Simulation summary

Crystal	Space group	System	Method	Result
Ta₁₂V	#166	-	SCAN+rVV10	DOS near E_F (about ±0.4 eV) 0.872 states/eV per atom
Cu₂PdTi₂Zn₂	#166	Zn_Pd×, 28-site supercell	HSE06 hybrid DFT	DOS near E_F (about ±0.4 eV) 0.302 states/eV per atom; spin polarization around the Fermi energy 3.85 %; M_tot per cell 5.174 μB; highest spin moment of any atom 0.550 μB
C₂Hf₃Sn	#194	Bᵢ×, 36-site supercell	MGGAC	DOS near E_F (about ±0.4 eV) 0.280 states/eV per atom
Al₂Co₃Ir₂Pt	#47	-	DFT (PBEsol)	DOS near E_F (about ±0.4 eV) 1.183 states/eV per atom; spin polarization around the Fermi energy -25.46 %; highest spin moment of any atom 1.548 μB
AgCu₂Pd₃	#123	Cu_Pd× (8-fold site), 24-site supercell	DFT (PBEsol)	DOS near E_F (about ±0.4 eV) 0.811 states/eV per atom
InTi₃	#223	Mg_In, substituted fraction x = 1/8	MS-PBEl	DOS near E_F (about ±0.4 eV) 1.358 states/eV per atom
ruthenium diboride (RuB₂)	#59	Sn_Ru, substituted fraction x = 1/8	DFT (PBEsol)	DOS near E_F (about ±0.4 eV) 0.322 states/eV per atom
As₄Rh₆Sr	#187	-	mBEEF	DOS near E_F (about ±0.4 eV) 0.456 states/eV per atom
Y8CP3S4	R-3m	-	HSE06 hybrid DFT	DOS near E_F (about ±0.4 eV) 0.237 states/eV per atom
MgTiCu4In2	P4/mmm	neutral Cu vacancy, 32-atom cell	HSE12s	DOS near E_F (about ±0.4 eV) 0.306 states/eV per atom
La₅Sb₆Y	#12	Cuᵢ×, 36-site supercell	vdW-DF3-opt2	DOS near E_F (about ±0.4 eV) 0.177 states/eV per atom
HfCoSn	P-62c	neutral Co-on-Hf antisite, 36-atom cell	r2SCAN meta-GGA	DOS near E_F (about ±0.4 eV) 0.394 states/eV per atom; spin polarization around the Fermi energy -6.35 %; M_tot per cell 6.954 μB; highest spin moment of any atom 2.054 μB
CoMnV₆	#123	-	HSE06 hybrid DFT	DOS near E_F (about ±0.4 eV) 0.628 states/eV per atom
SnTe₄Zr	#74	V_Te× (next to 2 Sn and 1 Zr), 24-site supercell	r²SCAN+SOC	DOS near E_F (about ±0.4 eV) 0.360 states/eV per atom
1T-titanium ditelluride	#164	Ge_Te, substituted fraction x = 1/18	DFT-LDA	DOS near E_F (about ±0.4 eV) 0.537 states/eV per atom
Co₃Fe₁₃	#123	-	DFT (PBEsol)	DOS near E_F (about ±0.4 eV) 0.800 states/eV per atom; spin polarization around the Fermi energy 16.20 %; highest spin moment of any atom 2.496 μB
AlMn₈Ti₃	#156	-	MS-B86bl	DOS near E_F (about ±0.4 eV) 1.075 states/eV per atom
Au₅Pd₆Zn	#71	Pt_Au (site 2 of 3), with 10% platinum	DFT (PBEsol)	DOS near E_F (about ±0.4 eV) 0.771 states/eV per atom
AlPd₆Sn₂	#189	Zn_Sn, with 25% zinc	MS-B86bl	DOS near E_F (about ±0.4 eV) 0.381 states/eV per atom
nickel (Ni)	-	Ga_Ni, substituted fraction x = 1/27	DFT-LDA	DOS near E_F (about ±0.4 eV) 1.487 states/eV per atom; spin polarization around the Fermi energy -54.38 %; M_tot per cell 14.46 μB; highest spin moment of any atom 0.638 μB
D88 Si₃Zr₅	-	Ca_Zr (8-fold site), with 10% calcium	DFT (PBEsol)	DOS near E_F (about ±0.4 eV) 0.595 states/eV per atom
Hf2TaMoSi2	Pmc21	neutral Mo-on-Hf antisite (9-fold site), 24-atom cell	r2SCAN meta-GGA	DOS near E_F (about ±0.4 eV) 0.353 states/eV per atom
Au₄InSb	#13	-	r²SCAN+D4+SOC	DOS near E_F (about ±0.4 eV) 0.353 states/eV per atom
La4Rh	I41/amd	Sr substituting for La, 1 in 24	N12	DOS near E_F (about ±0.4 eV) 1.522 states/eV per atom